| Formula | Space group | Case | Method | Defect formation energy [eV] |
|---|---|---|---|---|
| CuNb2Te4 | Pm | neutral v_{Cu} center, Cu-rich | r2SCAN+rVV10 | 0.05 |